{"formula": "MgAgBi", "case": "(110) thin film, ~12 Å thick, outermost Ag replaced by Hg", "xc": "hybrid DFT (HSE06)", "calculated band-gap energy [eV]": 0.0}
{"formula": "tetragonal Mg₅Zr₄", "sg": "I4/mmm, #139", "xc": "hybrid DFT (HSE06)", "calculated band-gap energy [eV]": 0.0}
{"formula": "monoclinic BaSn₂Te₃ (100)", "sg": "C2/c, #15", "case": "14.0 Å slab", "xc": "DFT-LDA", "calculated band-gap energy [eV]": 0.9}
{"formula": "orthorhombic cobalt phosphosulfide", "sg": "Pmn2₁, #31", "xc": "DFT (r2SCAN)", "calculated band-gap energy [eV]": 0.4, "experiment": "CoPS (pyrite-type derivative, tetragonal): band gap 0.4 eV (298 K)"}
{"formula": "tetragonal V₈Au (100)", "sg": "I4/mmm, #139", "case": "17.7 Å slab", "xc": "HISS", "calculated band-gap energy [eV]": 0.0}
{"formula": "Sr6InAl", "sg": "I4/mmm", "case": "(100) surface, 5.7 Å film", "xc": "hybrid DFT (HSE06)", "calculated band-gap energy [eV]": 0.0}
{"formula": "Mg4CdTe5", "sg": "R3m", "case": "(11-20) surface, 4.6 Å film", "xc": "hybrid DFT (HSE06)", "calculated band-gap energy [eV]": 3.5}
{"formula": "tetragonal V₄Rh₄Co (001)", "sg": "I4/mmm, #139", "case": "7.3 Å slab", "xc": "hybrid DFT (HSE06)", "calculated band-gap energy [eV]": 0.0}
{"formula": "orthorhombic Nb₃Ru (010)", "sg": "Immm, #71", "case": "9.0 Å slab", "xc": "hybrid DFT (HSE06)", "calculated band-gap energy [eV]": 0.0}
{"formula": "monoclinic V₁₀Co (100)", "sg": "C2/m, #12", "case": "10.4 Å slab", "xc": "r2SCAN+rVV10", "calculated band-gap energy [eV]": 0.0}
{"formula": "tetragonal PtNi₅", "sg": "P4/mmm, #123", "xc": "optPBE-vdW", "calculated band-gap energy [eV]": 0.0}
{"formula": "hexagonal FeZn₂Al₃Ga₃", "sg": "P-62m, #189", "xc": "DFT (r2SCAN)", "calculated band-gap energy [eV]": 0.0}
{"formula": "tetragonal WRu₂Ga (110)", "sg": "P4/mmm, #123", "case": "6.3 Å slab", "xc": "hybrid DFT (HSE06)", "calculated band-gap energy [eV]": 0.0}
{"formula": "tetragonal KLiZnTe₂ (100)", "sg": "I-4m2, #119", "case": "4.3 Å slab", "xc": "DFT (PBEsol)", "calculated band-gap energy [eV]": 1.9}
{"formula": "trigonal Sc₃Ru₂Ir (10-10)", "sg": "P-3m1, #164", "case": "11.7 Å slab", "xc": "HSEsol", "calculated band-gap energy [eV]": 0.0}
{"formula": "NbVSi", "sg": "Pnma", "xc": "HSEsol", "calculated band-gap energy [eV]": 0.0}